Calculated properties

According to HSE06, Al on Si's site next to P on Si's site in Si2N2O (Cmc21) (charge -1, spin 1/2, about C1 symmetry, nucleus: P with 1 O at 1.61 Å and 3 N at 1.71 to 1.89 Å, part of the defect and with the most spin) (remark: this charge is never the stable one; the isotropic part lacks core polarization) has a smallest-magnitude principal value of the ³¹P hyperfine tensor of 2695 MHz, a ³¹P A-tensor principal component of second-largest magnitude of 2740 MHz and a ³¹P principal hyperfine coupling constant (largest in magnitude) of 3072 MHz. According to rev-vdW-DF2, the sublimation Zn2(C9H20N3)2(hmds)2(s) → Zn2(C9H20N3)2(hmds)2(g) (C9H20N3 has SMILES CCN(CC)C(=[N-])N(CC)CC) (molecular crystal, space group P-1, 2 formula units per primitive cell) (remark: this method missed its lab check on differences between like compounds; this functional's sublimation energies depend on the pseudopotentials) has an electronic energy change on sublimation (no vibrational terms) of 180.7 kJ/mol, a Δ_subH at 298 K (approximated by static Δ_subE − 2RT) of 175.7 kJ/mol, a negative of the intermolecular contribution to the lattice energy (−U_inter) of 192.5 kJ/mol and a single-molecule energy change on optimisation in vacuo from the solid-state geometry of -11.9 kJ/mol. At the r2SCAN+rVV10//rev-vdW-DF2 level, cyclo[C(CH2)CHCHCHCH]* + O* → cyclo[C(CH)CHCHCHCH]* + OH* on Rh(100) (remark: not checked against measurements) shows a ΔE_rxn (species adsorbed separately) of 0.26 eV. At the PBEsol level, the band of the Ga-F stretch of F bonded to Ga and W (mixed with the Zn-O stretch of OH bonded to two Zn; one mode per cell) at the reacting site before the step O-H* + O-WF5* → (O)2WF4* + HF (earlier: WF6 binds at O-H and loses F as HF) on amorphous InGaZnO4 with 6.9 OH per nm² (1.2 nm² cell) (remark: such values missed their lab check in r2SCAN+rVV10; one small patch, and a learned potential made the glass; less sure, as it couples to atoms that were held) shows a ν̃_harm of 448 cm-1.